{"formula": "orthorhombic calcium stannate", "case": "Er_Ca center", "xc": "r2SCAN with HSE06 band edges", "remark": "further charges may be stable; 4f levels left out", "trap level E_t − E_v (+1/0) [eV]": 4.16, "trap depth E_c − E_t (+1/0) [eV]": 0.02}
{"formula": "MnTe2", "sg": "P-3m1", "xc": "r2SCAN+rVV10", "net spin moment [μ_B/atom]": 1.0}
{"formula": "monoclinic Bi3In5S12", "sg": "C2/m", "case": "Pr_Bi center, lattice site 4i, frac. coords [0.32, 0, 0.77]", "xc": "r2SCAN with HSE06 band edges", "remark": "4f levels left out", "trap level E_t − E_v (+2/0) [eV]": 0.62, "trap depth E_c − E_t (+2/0) [eV]": 1.47}
{"formula": "pyrite-type magnesium peroxide", "case": "Cl_O center, chemical potential limit: equilibrium with host decomposition phases", "xc": "r2SCAN with HSE06 band edges", "defect formation energy ΔH_D,q (q = +1, E_F = E_V) [eV]": 1.59, "defect formation energy ΔH_D,q (q = 0, E_F = E_V) [eV]": 3.62, "defect formation energy ΔH_D,q (q = -1, E_F = E_V) [eV]": 7.01}
{"formula": "Ba3MnN3", "sg": "P63/m", "case": "(10-10) surface, ending in Ba over N", "xc": "DFT (r2SCAN)", "azimuthally averaged tensile surface stress [N/m]": 0.5}
{"formula": "GaN", "case": "K migration by the interstitial mechanism, wurtzite, charge +1", "xc": "RPA+ on HSE06's orbitals", "remark": "r2SCAN's value in the smaller cell, where this and the later corrections are taken, differs from the larger cell's by 0.29 eV; this method missed its lab check", "barrier height for (0 0 1) in-plane migration [eV]": 0.47}
{"formula": "orthorhombic SiS2", "sg": "Ibam", "case": "(100) surface, ending in S over Si", "xc": "r2SCAN+rVV10", "azimuthally averaged tensile surface stress [N/m]": 0.0}
{"formula": "cubic Sc2O3", "sg": "Ia-3", "case": "interstitial H", "xc": "hybrid DFT (HSE06)", "defect magnetic moment μ in the q = +1 state [Bohr magnetons]": 0, "defect magnetic moment μ in the q = -1 state [Bohr magnetons]": 0}